Computed values

SevenNet-0 (machine-learned potential) predicts that Zn2Ca3P4 (C2/m) has a formation energy of -0.90 eV atom⁻¹.
r2SCAN+SOC gives GaLa2Si3 (Pmm2) a formation energy of -0.73 eV atom⁻¹.